[r2SCAN] Ga3Fe3Mn2 (space group No. 65): mass density = 7.85 g cm⁻³, energy relative to the most stable decomposition products = 52 meV atom⁻¹, cohesive energy E_c = 3.75 eV atom⁻¹, total DOS at the Fermi energy = 0.48 per eV per atom
[r2SCAN+rVV10] Ni2Al5Te2 (space group P-3m1): mass density = 4.75 g cm⁻³, energy relative to the most stable decomposition products = 90 meV atom⁻¹, cohesive energy E_c = 4.18 eV atom⁻¹, total DOS at the Fermi energy = 0.28 per eV per atom